Simulation summary

Crystal; System; Functional; Remark; Result
Cl-adsorbed Al(111) (θ = 1.2 Cl/nm², initially adsorbate-free surface); reaction 1/2 Cl2(g) → Cl(surface), 0.83 nm² slab cell; RPBE//r²SCAN+rVV10; r2SCAN+rVV10 missed its lab check; mean reaction energy between zero coverage and this coverage -1.87 eV
initially clean monoclinic ZrO₂(1̄11) with 1.5 O atoms per nm² replaced by S; reaction O(surface) + H2S(g) → S(surface) + H2O(g), 1.33 nm² slab cell; r²SCAN+rVV10; not checked against measurements; "mean reaction energy between zero coverage and this coverage -0.40 eV; interval-averaged reaction energy (coverage from 0.8/nm² to the current coverage) -0.32 eV"